Computed values

compound  symmetry  case  method  CBM depth below vacuum [eV]  lab value
Sb2Ge3O9  -  silicon dopant on a germanium site (Si_Ge) in a sheet, 1 in 6  PBEsol+D3  2.00  -
(001) gamma-LiAlO2 surface  -  9.4 Å film  PBE  2.50  -
(100) ordered PbSe0.8Te0.2 surface  C2/m  12.6 Å film  PBEsol  3.97  -
InTe  -  sheet  PBEsol  3.81  -
(010) Al2CO surface  Ima2  7.8 Å film  HSE06  3.30  -
moganite (SiO2)  -  (001) surface, 10.3 Å film  PBEsol  4.80  SiO2 (amorphous): electron affinity = 0.9 eV (298 K)
TiGeO4  Cmmm  (010) surface, 6.4 Å film  PBE  6.02  -
(010) Ge2SiN4 surface  P2_1/m  7.6 Å film  LDA  5.17  -
3C-SiC  F-43m  (110) surface, 4.6 Å film, hydrogen-capped  PBE+D3(BJ)  2.52  -
1T-HfS2  P-3m1  isolated sheet, 3 layers  HSE06@PBE  4.85  -
(100) ordered Zr0.5Ti0.5O2 surface  Pmn2_1  7.8 Å film  HSE06  2.95  -
(001) ordered Si0.5Ge0.5 surface  Pmma  11.1 Å film, hydrogen-capped  LDA  3.87  -
(010) PbCd4S5 surface  C2/m  7.8 Å film  PBE0@PBE  3.59  -
(010) Bi2Sb2SeTe5 surface  Cm  8.6 Å film  PBEsol  4.18  -
(11-20) InAl2BP4 surface  P3m1  3.8 Å film  PBEsol+D3  3.90  -
(110) α-CsCl surface  -  11.5 Å film  revPBE  0.89  -
AlAs  -  slab model of the (10-10) surface, about 14 Å thick, with P for the outermost As  LAK  3.64  -
(11-20) CdHgZn2S4 surface  P3m1  7.9 Å film  r2SCAN  4.00  -
SnGeN2  Ima2  (010) surface, 7.7 Å film  PBEsol  3.50  -
ordered Ga0.5Al0.5As  -  slab model of the (11-20) surface, about 8 Å thick ({110} on the underlying cubic axes), with P for the outermost As  HSE06@PBE  3.96  -
rutile SnO2  P42/mnm  (100) surface, 12.1 Å film  HSE06  6.42  SnO2 (P42/mnm): electron affinity = 4.8 eV
PbBr2  P6_3mc  isolated sheet, 1 layer  HSE06@PBE  3.96  -
(11-20) AuInTe2 surface  P3m1  6.9 Å film  PBE  4.23  -
Ga2O3  -  slab model of the (0001) surface, about 9 Å thick  PBE  3.93  -